DFT results

## HfNb2Pd (P4mm)
DFT (r2SCAN) results
mean atoms-in-molecules (AIM) basin volume for Hf: 15.5 Å³
mean atoms-in-molecules (AIM) basin volume for Nb: 17.8 Å³
mean atoms-in-molecules (AIM) basin volume for Pd: 21.3 Å³

## anti-Ruddlesden–Popper As2Ca4O
DFT (r2SCAN) results
mean atoms-in-molecules (AIM) basin volume for Ca: 14.0 Å³
mean atoms-in-molecules (AIM) basin volume for As: 43.6 Å³
mean atoms-in-molecules (AIM) basin volume for O: 15.1 Å³